Simulation summary

We ran HSE06+D3(BJ) on a two-dimensional crystal of monoclinic FeTaTe3 (space group P21/m, no. 11) (layer number N = 1) (remark: doubtful) and found that its electron work function is 4.80 eV.

When the (100) surface of orthorhombic WP2 (4.7 Å slab) is calculated with r2SCAN+SOC, the electron work function is 4.63 eV.

We ran DFT-PBEsol on the (100) surface of Pd4Au3Al (space group I4/mmm) (6.1 Å film) and found that its electron work function is 5.22 eV.

When the (100) surface of tetragonal Ca4Zn3In (space group I4/mmm, no. 139) (5.2 Å slab) is calculated with N12, the electron work function is 2.73 eV.

When the (110) surface of tetragonal MgTi2Mo (space group P4/mmm, no. 123) (9.1 Å slab) is calculated with DFT (r2SCAN), the electron work function is 4.31 eV.

We ran DFT-PBEsol on a (001)-oriented slab of CaLaSi2 (thickness ≈ 13 Å, indices referred to the ordered cell, Ga substituted for the outermost Si) and found that its electron work function is 4.06 eV.

When the (110) surface of tetragonal Hf4MnRh3 (space group P4/mmm, no. 123) (4.5 Å slab) is calculated with hybrid DFT (HSE06) (remark: doubtful), the electron work function is 3.90 eV.

We ran DFT (r2SCAN) on the (100) surface of tetragonal Cu3SbTe4 (space group I-42m, no. 121) (15.1 Å slab) and found that its electron work function is 5.09 eV.

We ran HISS on the (010) surface of orthorhombic Y6Rh5Pd (space group Cmmm, no. 65) (7.2 Å slab) and found that its electron work function is 3.55 eV.

When the (110) surface of MnCu2In (space group Fm-3m) (8.6 Å film) is calculated with DFT-PBEsol, the electron work function is 4.44 eV.

We ran DFT-PBEsol on the (11-20) surface of trigonal Mg6Pd2Cu (space group P-3m1, no. 164) (4.6 Å slab) and found that its electron work function is 3.48 eV.

We ran TM on the (110) surface of tetragonal CoNi4 (space group I4/m, no. 87) (7.8 Å slab) and found that its electron work function is 4.52 eV.

When the (10-10) surface of Ta2Mo2CN (space group P-3m1) (13.4 Å film) is calculated with optB88-vdW, the electron work function is 3.77 eV.

We ran DFT-PBEsol on the (110) surface of ZrTe2 (space group C2/m) (10.7 Å film) and found that its electron work function is 4.44 eV.

When the (100) surface of RhNi4 (space group I4/m) (8.4 Å film) is calculated with hybrid DFT (HSE06) (remark: doubtful: the cells may be in different spin or electronic states, so their differences needn't come from the stated change), the electron work function is 4.45 eV.

We ran DFT (r2SCAN) on the (010) surface of VWAsP (space group Pmn21) (11.4 Å film) and found that its electron work function is 4.86 eV.

We ran DFT (r2SCAN) on the (100) surface of monoclinic Ta2Mo (space group C2/m, no. 12) (16.0 Å slab) and found that its electron work function is 3.91 eV.

We ran DFT-PBEsol on the (100) surface of tetragonal Co2NiAl5 (space group I4mm, no. 107) (5.9 Å slab) and found that its electron work function is 4.62 eV.

We ran DFT-PBEsol on the (10-10) surface of hexagonal Ni6Ge2Si (space group P-62m, no. 189) (11.1 Å slab) and found that its electron work function is 4.95 eV.

We ran DFT-PBEsol on the (001) surface of monoclinic MnCu2Zn6 (space group C2/m, no. 12) (11.3 Å slab) (remark: not the ground state) and found that its electron work function is 4.41 eV.

We ran DFT (r2SCAN) on the (110) surface of orthorhombic Cs2Pt3Te4 (space group Fmmm, no. 69) (9.0 Å slab) and found that its electron work function is 4.18 eV.

When the (100) surface of tetragonal IrPtNi2Al4 (space group I4mm, no. 107) (10.1 Å slab) is calculated with DFT (r2SCAN), the electron work function is 4.93 eV.

When the (010) surface of Ti4CoAl3 (space group Cm) (7.5 Å film) is calculated with DFT-PBEsol, the electron work function is 3.73 eV.

We ran DFT (LDA) on the (010) surface of orthorhombic Pt5PdGe2Si (space group Amm2, no. 38) (22.8 Å slab) and found that its electron work function is 5.27 eV.